Simulation summary

Crystal; Symmetry; System; Method; Remark; Result
Zn2Cu4Si2TeSe7; Cc; middle dopant pair; HSE06; -; "theoretical largest spacing between adjacent energy levels near the Fermi level 1.735 eV; theoretical HOMO-LUMO gap 1.735 eV; binding energy Eb of the defect pair (negative for attraction) -0.047 eV"
Al8Si; I4/mmm; (101) surface, 7.2 Å film; HSE06; doubtful; density of states within about 0.2 eV of the Fermi energy 0.407 states/eV per atom